Simulation summary

monoclinic calcium magnesium telluride CaMg5Te6 (Cm), Mg-site Ga (Ga_Mg) (site 5 of 5), x_Ga = 10% | HSEsol (remark: doubtful) | total magnetization of the cell 0.000 μ_B | maximum local spin moment 0.000 μ_B
orthorhombic lithium sulfide Li2S (Immm), S-site Cl (Cl_S), doped at 1 in 16, biaxially strained by +3.6% in the (110) plane | DFT-PBE (remark: doubtful) | total magnetization of the cell 0.106 μ_B | maximum local spin moment 0.001 μ_B
trigonal ordered AgCl0.25I0.75 (P3m1), neutral vacancy on the Ag sublattice (V_Ag) (site 1 of 4), periodic cell with 32 atoms | PBE+D3(BJ) (remark: doubtful) | total magnetization of the cell 0.342 μ_B | maximum local spin moment 0.029 μ_B
tetragonal ordered Cd0.5Hg0.5Br2 (P-4m2), Cd-site Ag (Ag_Cd), doped at 1 in 4, biaxially strained by +2% in the (001) plane | PBE+D3(BJ) (remark: doubtful: the moment doesn't fit the electron count, so bands are partly filled on this k-mesh) | total magnetization of the cell 0.843 μ_B | maximum local spin moment 0.166 μ_B
Y4Sb2S3 (P-6m2), Ge substituting for Sb (site 1 of 2), 25% Ge | DFT-r2SCAN (remark: doubtful) | total magnetization of the cell 0.185 μ_B | maximum local spin moment 0.039 μ_B
tetragonal lead zirconium titanium oxide Pb2ZrTiO6 (I4mm), O-site N (N_O) (next to 1 Zr), 1 out of 18 | DFT-PBEsol (remark: doubtful: the moment doesn't fit the electron count, so bands are partly filled on this k-mesh) | total magnetization of the cell 0.750 μ_B | maximum local spin moment 0.447 μ_B
Ba3SrS4 (Pm-3m), neutral Sr vacancy, 32-atom cell | DFT-PBE (remark: doubtful: the moment doesn't fit the electron count, so bands are partly filled on this k-mesh) | total magnetization of the cell 1.25 μ_B | maximum local spin moment 0.071 μ_B
Ga4P2AsSb (R3m), Sn substituting for Sb, 1 in 4 | DFT-PBEsol (remark: doubtful: the moment doesn't fit the electron count, so bands are partly filled on this k-mesh) | total magnetization of the cell 0.628 μ_B | maximum local spin moment 0.155 μ_B
rhombohedral NbTaLiNaO6 (R3), neutral Nb-on-Na antisite (Nb_Na), periodic cell with 40 atoms | DFT-PBE | total magnetization of the cell 2.001 μ_B | maximum local spin moment 1.096 μ_B
ZnBi2Se4, As substituting for Se (next to 3 Zn) in a sheet, 25% As | DFT-PBEsol (remark: doubtful) | total magnetization of the cell 0.153 μ_B | maximum local spin moment 0.022 μ_B
rhombohedral lithium tantalum niobium oxide Li2TaNbO6 (R3), neutral vacancy on the Ta sublattice (V_Ta), periodic cell with 40 atoms | DFT-PBE | total magnetization of the cell 5 μ_B | maximum local spin moment 0.833 μ_B
Ge3N4 (P31c), S substituting for N (site 3 of 4), 1 in 16 | r²SCAN+D3(BJ) | total magnetization of the cell 1 μ_B | maximum local spin moment 0.136 μ_B
gallium arsenide GaAs, neutral As-on-Ga antisite (As_Ga), periodic cell with 54 atoms | MS2 (remark: doubtful) | total magnetization of the cell 0.250 μ_B | maximum local spin moment 0.021 μ_B
tetragonal manganese mercury sulfide MnHg2S3 (I-4m2), S-site Se (Se_S) (next to 2 Hg and 2 Mn), 1 out of 12 | DFT-r2SCAN | total magnetization of the cell 0.000 μ_B | maximum local spin moment 4.040 μ_B
rhombohedral ZnMgGe2O6 (R3), O-site N (N_O) (3-fold site), 1 out of 24 | PW91 | total magnetization of the cell 1 μ_B | maximum local spin moment 0.784 μ_B
HgP4 (P21/c), neutral P-on-Hg antisite, 40-atom cell | r²SCAN+D3(BJ)-ATM | total magnetization of the cell 1 μ_B | maximum local spin moment 0.202 μ_B
K2PdCl4 (P4/mmm), neutral Cl vacancy, 28-atom cell | optB86b-vdW | total magnetization of the cell 0.999 μ_B | maximum local spin moment 0.593 μ_B
monoclinic tantalum niobium oxide TaNbO5 (P2/m), neutral vacancy on the O sublattice (V_O) (site 2 of 6), periodic cell with 28 atoms | DFT-PBEsol (remark: doubtful: the moment doesn't fit the electron count, so bands are partly filled on this k-mesh) | total magnetization of the cell 1.425 μ_B | maximum local spin moment 0.384 μ_B
HP3-SiS2, S-site As (As_S), x_As = 25% | DFT-r2SCAN | total magnetization of the cell 1 μ_B | maximum local spin moment 0.308 μ_B
vacancy-ordered double perovskite SnCs2Br6 (Fm-3m), neutral vacancy on the Br sublattice (V_Br), periodic cell with 36 atoms | DFT-PBEsol (remark: doubtful: the moment doesn't fit the electron count, so bands are partly filled on this k-mesh) | total magnetization of the cell 0.503 μ_B | maximum local spin moment 0.129 μ_B
rhombohedral SnCd2GeO6 (R3), neutral vacancy on the Cd sublattice (V_Cd) (site 2 of 2), periodic cell with 40 atoms | DFT-r2SCAN | total magnetization of the cell 1.993 μ_B | maximum local spin moment 0.256 μ_B
tetragonal SrHF (I-4m2), F-site S (S_F), doped at 1 in 8, biaxially strained by +0.75% in the (001) plane | DFT-PBEsol | total magnetization of the cell 1 μ_B | maximum local spin moment 0.338 μ_B
LuScSi2O7 (C2), Cl substituting for O (site 4 of 4), 1 in 21 | DFT-PBE | total magnetization of the cell 0.926 μ_B | maximum local spin moment 0.362 μ_B
trigonal Sr2H3I (P-3m1), neutral vacancy on the H sublattice (V_H) (12-fold site), periodic cell with 24 atoms | r²SCAN+D3(BJ) | total magnetization of the cell 1.001 μ_B | maximum local spin moment 0.028 μ_B
trigonal ordered Ge0.25Si0.75 (P3m1), neutral vacancy on the Si sublattice (V_Si) (site 7 of 9), periodic cell with 48 atoms | DFT-PBEsol (remark: doubtful) | total magnetization of the cell 0.223 μ_B | maximum local spin moment 0.012 μ_B
monoclinic Na2PS3 (C2/m), neutral P self-interstitial (P_i), periodic cell with 36 atoms | PBE+D3 | total magnetization of the cell 1 μ_B | maximum local spin moment 0.602 μ_B
layered CoLiO2 (R-3m), Co-site Cr (Cr_Co), doped at 1 in 13, biaxially strained by +2% in the (0001) plane | DFT-PBE (remark: doubtful) | total magnetization of the cell 3 μ_B | maximum local spin moment 2.297 μ_B
monoclinic NaRbH2O2 (Pm), neutral vacancy on the H sublattice (V_H) (site 2 of 2), periodic cell with 48 atoms | DFT-PBEsol | total magnetization of the cell 1 μ_B | maximum local spin moment 0.885 μ_B
zinc oxide ZnO, Zn-site Mn (Mn_Zn), 1 out of 18 | DFT-r2SCAN | total magnetization of the cell 5 μ_B | maximum local spin moment 4.412 μ_B
tetragonal cobalt rhodium oxide CoRh2O4 (I41/amd), Co-site Sb (Sb_Co), 1 out of 4 | DFT-PBEsol (remark: doubtful: the moment doesn't fit the electron count, so bands are partly filled on this k-mesh) | total magnetization of the cell 2.485 μ_B | maximum local spin moment 2.267 μ_B
trigonal SnSSe (P3m1), S-site As (As_S) (site 2 of 2), 1 out of 8 | revTPSS (remark: doubtful) | total magnetization of the cell 0.103 μ_B | maximum local spin moment 0.018 μ_B
GaAl2BN4 (Pm), neutral Ga vacancy, 32-atom cell | rev-vdW-DF2 | total magnetization of the cell 3 μ_B | maximum local spin moment 0.449 μ_B